First-principles data

crystal; space group; functional; result
Na2AsF5; #107; LDA; atomic volume 12.4 A^3/atom
Ti5WIn2; I4/mmm; PET-OMat-S (machine-learned potential); lowest zone-centre optic mode frequency (negative when imaginary) 90.33 cm-1